We ran G₀W₀@r²SCAN on WN (Pm-3m) and found that its lifetime of electrons at 2 eV by G0W0 is 12.0 fs, its inelastic mean free path of electrons at 2 eV by G0W0 is 6.0 nm, its inelastic mean free path of electrons at 5 eV by G0W0 is 1.2 nm, its lifetime of holes at 2 eV by G0W0 is 15.3 fs and its inelastic mean free path of holes at 2 eV by G0W0 is 6.0 nm.